DFT (PBEsol) predicts that La-doped brookite TiO2 (2 La on Ti sites and 1 oxygen vacancy per 16 f.u.) (most stable of the configurations tested, unstressed) (remark: the same calculation in r2SCAN+rVV10 missed its lab check; the rutile cell is partly reconstructed; the rutile cell can't hold a distortion that may lower it; the brookite cell is partly reconstructed; these methods wrongly put other TiO2 phases below rutile; the brookite cell's phonons weren't tested) has an energy relative to rutile of -66.0 meV per formula unit. optB88-vdW//rev-vdW-DF2 gives Al(CH3)Cp adsorbed on Al/Ir-terminated IrAl(110) (remark: the same calculation in rev-vdW-DF2 missed its lab check) an E_f [reference phases: Al(s), CH4(g), H2(g)] of 3.40 eV. transition-state theory on rev-vdW-DF2//r2SCAN+rVV10 gives the reaction [C4H9O3P]H* + MoOCl4 → [C4H9O3P]MoOCl3* + HCl at a full inhibitor layer of butylphosphonic acid (bound by BuPO3H2 + OH* → PC4H10O3* + H2O; 5.4 per nm²) on OH-terminated amorphous Al2O3 (7.2 OH nm⁻²) (10 Pa gas pressure, 1.11 nm² cell) (remark: not checked against measurements; a chelated product may be lower; from a constrained structure, not a true saddle; one patch of a glass that a learned potential made; other bonds change too; the reference layer relaxed to a lower form; the slab has a lower form; the true top may be higher; with estimated vibrations) a log10 of the net rate per site in s⁻¹ at 250 °C, for this reaction in the absence of competing ones of -9.9, a log10 of the net rate per site in s⁻¹ at 400 °C, for this reaction in the absence of competing ones of -7.8 and a log10 of the net rate per site in s⁻¹ at 550 °C, for this reaction in the absence of competing ones of -6.4. ωB97M-V//ωB97X-D3(BJ) predicts that gaseous TiCl2(NHtBu) (name: (tert-butylamido)dichlorotitanium) (remark: not checked against measurements) has an IP_ad (cation rearranges during geometry optimization) of 7.57 eV. DFT (r2SCAN) predicts that a Zn atom (bonded to 3 O and 1 H; to 4 O without the defect; 1.73 Å from the defect) at an O vacancy holding two H (charge +2; as one H on metal and a hydroxyl; the missing O was bonded to 1 In, 1 Ga and 2 Zn; nearest metals Zn at 1.8 Å, Zn at 2.0 Å, Ga at 2.2 Å, In at 2.9 Å and Zn at 3.3 Å) in amorphous indium gallium zinc oxide with an atomic ratio of In:Ga:Zn = 2:1:2 (remark: not checked against measurements; a learned potential made the glass; without the cell's charged background, about 0.2 eV higher per unit of positive charge; with the core hole its sign may differ) has a Zn 1s binding energy shift in the initial-state approximation, relative to the Zn mean in the pristine film of 0.83 eV and a change in the atom's initial-state Zn 1s binding energy on introducing the defect of 0.80 eV. HSE06 ΔSCF on r2SCAN geometries gives a Ga atom (with a share of the trapped electrons; neighbours O at 1.91, 1.92 and 1.93 Å; nearest metal Ga at 2.46 Å; 1.52 Å from the defect) at an O vacancy (charge 0; the missing O was bonded to 3 Ga; nearest metals Ga at 1.5 Å, Ga at 1.6 Å, Ga at 2.2 Å, Ga at 3.5 Å and Ga at 3.9 Å) in a-In-Ga-O (cation ratio In:Ga = 1:5) (remark: not checked against measurements; a learned potential made the glass) a Ga 2p chemical shift in binding energy, referenced to the average of all Ga sites in the defect-free film of -0.65 eV. rev-vdW-DF2 predicts that N2 adsorbed on Al-terminated γ-TiAl(110) has a smallest bond length between N of the adsorbate and Al of the surface of 1.86 Å, a smallest bond length between N of the adsorbate and Ti of the surface of 1.99 Å and a N–N bond length in the adsorbate of 1.35 Å. r2SCAN ΔSCF on HSE06 geometries predicts that a Ga atom (bonded to 5 O at 1.79 to 2.21 Å; 1.0 Å into the amorphous InGaZn4O7 from the interface) in a stack of amorphous InGaZn4O7 capped with amorphous Al2O3 (remark: atoms' shifts narrowly missed their lab check; one small model of the interface) has a Ga 2p binding energy shift relative to the average inside the amorphous InGaZn4O7 of -0.17 eV. r2SCAN-D4/SMD//B3LYP-D4 with no outer waters and a literature proton hydration energy predicts that the dissociation of aqueous [Ti(C2H4NO2)(OH)3(H2O)] into H⁺ and [TiO(C2H4NO2)(OH)2(H2O)]⁻ (ligand, in any protonation state: glycinate) (remark: the same calculation in ωB97M-V/SMD missed its lab check; the method's mean absolute error on like measurements is 4.0 log units) has a pKa (25 °C) of 9.3. BEEF-vdW on rev-vdW-DF2 geometries predicts that an ordered monolayer of the phosphonic acid C10H6F17O3P (R-PO(OH)2 → RPO3* + H2, R = 1H,1H,2H,2H-perfluorodecyl) on clean TiN(100) surface (3.2 molecules per square nanometre, with 2 in the computational cell) (remark: this kind of calculation missed its lab check; such changes were mostly too negative) has a WF shift vs. uncoated substrate of 2.93 eV. DFT (r2SCAN) predicts that an Al substitutional on Ga next to a Ga self-interstitial in β-gallium(III) oxide (charge +1, on the Ga site with 4 O at 1.84 to 1.87 Å, atom: Al with 4 O at 1.72 to 1.83 Å and 1 Ga at 2.60 Å, part of the defect) has an Al Bader charge q (ground state) of 2.48 e. r2SCAN+rVV10 on rescaled r2SCAN geometries gives H bound to the C vacancy in Ti2AlC in P6_3/mmc (remark: not checked against measurements) a common logarithm of the vacancy content per matrix atom that puts half of the H in H–vacancy complexes at 100 °C of -7.3, a common logarithm of the vacancy content per matrix atom that puts half of the H in H–vacancy complexes at 400 °C of -4.2 and a common logarithm of the vacancy content per matrix atom that puts half of the H in H–vacancy complexes at 800 °C of -2.7.